First-principles data

According to r2SCAN, tetragonal CuPO2 (space group I-42d, #122) has a DOS near EF (about ±0.2 eV) of 0.375 states/eV per atom.